Simulation summary

crystal, symmetry, system, functional, remark, substitutional energy [eV]
RuAl3, P42/mnm, "Si substituting for Al (9-fold site), 1 in 24", r2SCAN meta-GGA, -, 0.5
ScGa3Al3N7, Cm, "Cd atom occupying an Al lattice site (site 2 of 3), 1 in 9", DFT-LDA, doubtful: it includes the strain energy of another functional's geometry, 5.8
Zr3Ti2Sb3, P63/mcm, "Nb atom occupying a Ti lattice site, 1 in 8", r²SCAN+rVV10, -, 0.5
MgHOF, Pnma, "N atom occupying an O lattice site, 1 in 8", SevenNet-l3i5+D3(BJ) (machine-learned potential), -, 5.3
Ca4MgIn3, R-3m, "Sn atom occupying a Mg lattice site, 1 in 4", MS-B86bl, doubtful: it includes the strain energy of another functional's geometry, -0.9
TbIrSi3, I4mm, "Al atom occupying a Si lattice site (5-fold site), 1 in 15", r2SCAN meta-GGA, -, 0.3
Pt2Te3, C2/m, "Al atom occupying a Pt lattice site (next to 3 Pt and 3 Te), 1 in 12", r2SCAN meta-GGA, -, 0.4
Sc6GeS5, C2/m, "P substituting for S (site 3 of 3), 1 in 20", HSE06 hybrid DFT, -, 0.3
Ca3Zn2Ga9, C2/m, "Ta atom occupying a Ca lattice site (12-fold site), 1 in 6", DFT (PBEsol), -, 3.0
In3GaPSb3, R3m, "Se atom occupying a P lattice site, 1 in 4", mBEEF, doubtful: it includes the strain energy of another functional's geometry, -0.2
Ti8O15, P-1, "F atom occupying an O lattice site (site 14 of 15), 1 in 30", HSE06 hybrid DFT, doubtful: the cell isn't fully relaxed, -0.5
GaAlNAs, P2221, "Sb atom occupying an As lattice site, 1 in 8", HSE06 hybrid DFT, -, 1.7
Cd7STe6, R3m, "Al atom occupying a Cd lattice site (site 5 of 7), 1 in 21", HSE06 hybrid DFT, doubtful: it includes the strain energy of another functional's geometry, 0.5
Sn7Si9, Pmm2, "Bi atom occupying a Sn lattice site (site 6 of 7), 1 in 14", DFT (PBEsol), -, 0.9
Sc3S4, P-1, "Te atom occupying a S lattice site (5-fold site), 1 in 16", r²SCAN+D3(BJ), doubtful: it includes the strain energy of another functional's geometry, 2.1
In2Ga4AlSb7, Imm2, "Se substituting for Sb (next to 1 Ga and 3 In), 1 in 14", HSE06 hybrid DFT, doubtful, 0.0